First-principles data

theta-aluminum(III) oxide, vacancy-vacancy pair (V_Al–V_O), charge -2, spin 1/2, on the Al site with 4 O at a mean 1.77 Å and the O site with 3 Al at a mean 1.83 Å, about Cs symmetry, nucleus: Al with 6 O at 1.81 to 2.08 Å, part of the defect, 7.56 Å from the atom with the most spin by hybrid DFT (HSE06) → quadrupole coupling constant CQ(²⁷Al) -12.0 MHz, quadrupole asymmetry parameter 0.53, Voronoi atomic spin population ρ 0.000 electrons
w-aluminium nitride, beryllium-zirconium pair (Be_Al–Zr_Al), charge +1, spin 1/2, about C1 symmetry, nucleus: Al with 4 N at 1.87 to 1.90 Å, 1.89 Å from the atom with the most spin, the higher in isotropic coupling's size of 2 such by r2SCAN on HSE06 geometries → quadrupole coupling constant CQ(²⁷Al) 4.60 MHz, Voronoi atomic spin population ρ -0.004 electrons